Calculated properties

- Nb<sub>2</sub>B<sub>3</sub> (Cmcm), Zr-on-Nb substitution (Zr<sub>Nb</sub>) (7-fold site), 12.5% Zr: r2SCAN+SOC D(E) averaged from about 0.4 eV below to about 0.4 eV above E<sub>F</sub> 0.271 states/eV per atom
- CdIn4Sn4 (Cm): DFT-r2SCAN D(E) averaged from about 0.4 eV below to about 0.4 eV above E<sub>F</sub> 0.474 states/eV per atom
- NbNi<sub>2</sub> (I4/mmm), neutral Ni-on-Nb antisite defect (Ni<sub>Nb</sub>), 27-atom cell: AM05 D(E) averaged from about 0.4 eV below to about 0.4 eV above E<sub>F</sub> 0.761 states/eV per atom
- Y2Cu4GaAl3 (P-4m2): r2SCAN+rVV10 D(E) averaged from about 0.4 eV below to about 0.4 eV above E<sub>F</sub> 0.447 states/eV per atom
- niobium(II) oxide (Pm-3m), Er-on-Nb substitution (Er<sub>Nb</sub>), 1 in 12: DFT-HSE06 (remark: doubtful) D(E) averaged from about 0.4 eV below to about 0.4 eV above E<sub>F</sub> 0.314 states/eV per atom, spin polarization near the Fermi level -34.27 %
- tungsten tetraboride (P6<sub>3</sub>/mmc), neutral B self-interstitial (B<sub>i</sub>), 40-atom cell: BEEF-vdW D(E) averaged from about 0.4 eV below to about 0.4 eV above E<sub>F</sub> 0.142 states/eV per atom
- hexagonal Ni<sub>3</sub>In, Ti-on-In substitution (Ti<sub>In</sub>), 1 in 6: DFT-PBEsol D(E) averaged from about 0.4 eV below to about 0.4 eV above E<sub>F</sub> 1.151 states/eV per atom, spin polarization near the Fermi level -9.53 %, total magnetic moment per cell 1.465 μ_B, maximum site-projected spin moment 0.097 μ_B
- Y<sub>4</sub>Au<sub>5</sub>In (P4/mmm), neutral Y-on-Au antisite defect (Y<sub>Au</sub>) (next to 6 Au and 8 Y), 40-atom cell: DFT-HSE06 (remark: doubtful: the average over energy may be far from the value at the Fermi level itself, and can even change the other way) D(E) averaged from about 0.4 eV below to about 0.4 eV above E<sub>F</sub> 0.481 states/eV per atom
- Sr2Pt3AuAs4 (P-4m2), neutral Sr-on-Au antisite, 40-atom cell: optB86b-vdW D(E) averaged from about 0.4 eV below to about 0.4 eV above E<sub>F</sub> 0.360 states/eV per atom
- SrAuF<sub>4</sub> (I4/mcm): DFT-PBEsol D(E) averaged from about 0.4 eV below to about 0.4 eV above E<sub>F</sub> 0.441 states/eV per atom
- In<sub>5</sub>AlAs<sub>6</sub> (P-1), neutral As-on-Al antisite defect (As<sub>Al</sub>), 48-atom cell: DFT-HSE06 D(E) averaged from about 0.4 eV below to about 0.4 eV above E<sub>F</sub> 0.417 states/eV per atom
- Zr<sub>2</sub>PbO<sub>2</sub> (I4/mmm), Hf-on-Zr substitution (Hf<sub>Zr</sub>), 25% Hf: DFT-PBEsol D(E) averaged from about 0.4 eV below to about 0.4 eV above E<sub>F</sub> 0.448 states/eV per atom
- Y2ScGa2 (P4/mbm), Lu substituting for Y, 1 in 12: DFT-PBEsol D(E) averaged from about 0.4 eV below to about 0.4 eV above E<sub>F</sub> 1.023 states/eV per atom
- rock-salt niobium(IV) carbide (Fm-3m): DFT-PBEsol D(E) averaged from about 0.4 eV below to about 0.4 eV above E<sub>F</sub> 0.357 states/eV per atom
- Sc<sub>6</sub>N<sub>5</sub> (C2/m): DFT-r2SCAN D(E) averaged from about 0.4 eV below to about 0.4 eV above E<sub>F</sub> 0.202 states/eV per atom
- ScZr<sub>3</sub>Co<sub>8</sub> (R3m), Lu-on-Sc substitution (Lu<sub>Sc</sub>), 1 in 4: DFT-HSE06 D(E) averaged from about 0.4 eV below to about 0.4 eV above E<sub>F</sub> 0.779 states/eV per atom
- Ca<sub>2</sub>Zn<sub>6</sub>Si<sub>3</sub> (P31m): DFT-PBEsol D(E) averaged from about 0.4 eV below to about 0.4 eV above E<sub>F</sub> 0.239 states/eV per atom
- AuCu<sub>2</sub>Sn<sub>3</sub> (R-3c), neutral Sn monovacancy (V<sub>Sn</sub>), 24-atom cell: r2SCAN+SOC D(E) averaged from about 0.4 eV below to about 0.4 eV above E<sub>F</sub> 0.347 states/eV per atom
- Ti<sub>2</sub>ZnN MAX phase, Au-on-Ti substitution (Au<sub>Ti</sub>), 6.25% Au: HISS D(E) averaged from about 0.4 eV below to about 0.4 eV above E<sub>F</sub> 0.323 states/eV per atom
- δ-AuSn, Ti-on-Sn substitution (Ti<sub>Sn</sub>), 6.25% Ti: GAM D(E) averaged from about 0.4 eV below to about 0.4 eV above E<sub>F</sub> 0.545 states/eV per atom, total magnetic moment per cell 0.001 μ_B, maximum site-projected spin moment 0.000 μ_B
- Mg<sub>6</sub>La<sub>2</sub>Si<sub>3</sub> (P31m): AM05 D(E) averaged from about 0.4 eV below to about 0.4 eV above E<sub>F</sub> 0.243 states/eV per atom
- MgTi<sub>2</sub>C (P6<sub>3</sub>/mmc), neutral Ti monovacancy (V<sub>Ti</sub>), 32-atom cell: DFT (LDA) D(E) averaged from about 0.4 eV below to about 0.4 eV above E<sub>F</sub> 0.801 states/eV per atom
- NbFeB<sub>4</sub> (P6/mmm), Ni-on-Fe substitution (Ni<sub>Fe</sub>), 1 in 4: DFT-PBEsol D(E) averaged from about 0.4 eV below to about 0.4 eV above E<sub>F</sub> 0.332 states/eV per atom
- ZrNb<sub>2</sub>CN<sub>2</sub> (P-3m1), Pb-on-Zr substitution (Pb<sub>Zr</sub>), 1 in 4: HSE03+SOC D(E) averaged from about 0.4 eV below to about 0.4 eV above E<sub>F</sub> 0.298 states/eV per atom
- Nb<sub>2</sub>MoSe<sub>4</sub>Te<sub>2</sub> (P3m1), Ta-on-Nb substitution (Ta<sub>Nb</sub>) (site 2 of 2), 12.5% Ta: rVV10 (remark: doubtful: the cells may differ in a second way, such as a distortion that only some of them made, so their differences needn't come from the stated change) D(E) averaged from about 0.4 eV below to about 0.4 eV above E<sub>F</sub> 0.650 states/eV per atom, spin polarization near the Fermi level -2.09 %, total magnetic moment per cell 2.017 μ_B, maximum site-projected spin moment 0.310 μ_B
- Ca<sub>4</sub>Ti<sub>4</sub>O<sub>11</sub> (Pm), neutral Li interstitial (Li<sub>i</sub>), 38-atom cell: DFT-PBEsol D(E) averaged from about 0.4 eV below to about 0.4 eV above E<sub>F</sub> 0.285 states/eV per atom, total magnetic moment per cell 0.000 μ_B, maximum site-projected spin moment 0.000 μ_B
- Mg<sub>3</sub>Y<sub>3</sub>IrAgCu (P3), neutral Ir-on-Mg antisite defect (Ir<sub>Mg</sub>), 27-atom cell: DFT-r2SCAN D(E) averaged from about 0.4 eV below to about 0.4 eV above E<sub>F</sub> 0.676 states/eV per atom
- TaPd<sub>6</sub>Zn (P4/mmm), neutral Pd monovacancy (V<sub>Pd</sub>) (next to 8 Pd and 4 Zn), 32-atom cell: OFR2 D(E) averaged from about 0.4 eV below to about 0.4 eV above E<sub>F</sub> 0.468 states/eV per atom
- 1T-TiTe2 (P-3m1), Ge substituting for Te, 1 in 18: DFT (LDA) D(E) averaged from about 0.4 eV below to about 0.4 eV above E<sub>F</sub> 0.537 states/eV per atom
- TiNbWN<sub>3</sub> (P-6), neutral Nb monovacancy (V<sub>Nb</sub>), 36-atom cell: rev-vdW-DF2 D(E) averaged from about 0.4 eV below to about 0.4 eV above E<sub>F</sub> 0.217 states/eV per atom
- Fe<sub>5</sub>Ir<sub>7</sub> (Cmmm): DFT-PBEsol (remark: not the ground state) D(E) averaged from about 0.4 eV below to about 0.4 eV above E<sub>F</sub> 1.233 states/eV per atom, spin polarization near the Fermi level 2.61 %, Voigt–Reuss–Hill shear modulus 171.2 GPa, Young's modulus (Voigt–Reuss–Hill average) 426.4 GPa, maximum site-projected spin moment 2.010 μ_B, ν<sub>H</sub> 0.245
- ZrMoSeTe<sub>3</sub> (P3m1), P-on-Te substitution (P<sub>Te</sub>) (site 3 of 3), 1 in 12: DFT-HSE06 D(E) averaged from about 0.4 eV below to about 0.4 eV above E<sub>F</sub> 0.228 states/eV per atom